r2SCAN+DMFT at 600 K with a U on the anions, paramagnetic, from the conductivity under 0.5 eV predicts that Ni1 O3 V1 (P1̄, no. 2) (double counting: following, bands: r2scan, kelvin: 600, wavelength: 633) (remark: as a metal, which may be false) has a DMFT plasma energy from the partial conductivity sum rule with a cutoff of 0.5 eV of 0.43 eV.
r2SCAN+DMFT at 600 K with no U on the anions, paramagnetic, from the conductivity under 0.5 eV predicts that Ni7 O8 (Cmmm, no. 65) (double counting: following, bands: r2scan, kelvin: 600, wavelength: 633) (remark: as a metal, which may be false) has a DMFT plasma energy from the partial conductivity sum rule with a cutoff of 0.5 eV of 1.46 eV.